First-principles data

Crystal; Space group; System; Functional; Remark; Result; lab value
RuFe2Pt; P4/mmm; -0.8% uniaxial strain along [110]; PBEsol; -; "lattice parameter a 3.804 Å; c lattice constant 3.509 Å; mass per unit volume 13.34 g/cm³; mean nearest-neighbour distance 2.588 Å; distance from ruthenium to the closest atom in its first coordination shell 2.588 Å; longest Ru–X distance (X = first-shell neighbor) 2.699 Å"; -
AgSbCl4; C2/m; +2% biaxial strain in the (100) plane; vdW-DF-cx; doubtful; average electron effective mass 0.82 m₀; -
palladium; -; -; r2SCAN; -; C44 64.73 GPa; C44 71.7 GPa (fcc, 298 K)
HfWSi; P3m1; -; PBEsol; -; "DOS near EF (about ±0.2 eV) 0.478 states/eV per atom; average Fermi velocity 3.515 10⁵ m/s; Voigt–Reuss–Hill shear modulus 37.47 GPa; Young's modulus (Voigt–Reuss–Hill average) 104.6 GPa; C11 214.6 GPa; C12 118.6 GPa"; -
InSbSeTe2; R3m; +0.75% uniaxial strain along [1-100]; PET-OMat-S+D3(BJ) (machine-learned potential); -; cell volume per atom 28.8 Å3/atom; -
Nb3AsP2; Cm; Cm order with 50% unlike pairs; r2SCAN; -; enthalpy of formation -1.00 eV atom⁻¹; -
Zr2Cd; I4/mmm; -; MACE-MPA-0 (machine-learned potential); -; cell volume per atom 22.5 Å3/atom; -
Li8ZrO6; R-3; -; PBEsol; -; "lattice parameter a 5.453 Å; c lattice constant 15.41 Å; mass per unit volume 3.047 g/cm³; mean nearest-neighbour distance 1.928 Å; distance from lithium to the closest atom in its first coordination shell 1.877 Å; longest Li–X distance (X = first-shell neighbor) 2.631 Å"; density 2.99 g/cm³
copper indium oxide; P3m1; -; LDA; -; "DOS near EF (about ±0.2 eV) 0.414 states/eV per atom; average Fermi velocity 1.950 10⁵ m/s"; -
Pb4SSeTe2; Pmm2; -0.8% biaxial strain in the (001) plane; PBE; -; "lattice parameter a 4.426 Å; b-axis lattice constant 6.346 Å; c lattice constant 9.037 Å; mass per unit volume 7.819 g/cm³; mean nearest-neighbour distance 3.074 Å; distance from sulfur to the closest atom in its first coordination shell 2.948 Å"; -
YAlGaN3; P3m1; -; PET-OMAD-S (machine-learned potential); -; "C44 70.48 GPa; νH 0.340; polycrystalline longitudinal sound velocity 7.072 km/s; S-wave velocity of the polycrystalline material 3.486 km/s; elastic Debye temperature θD 529.9 K"; -
In3GaSb2P2; Cmm2; at 2 GPa; PBEsol; -; "longest Ga–X distance (X = first-shell neighbor) 2.604 Å; ΔV/V -3.308 %"; -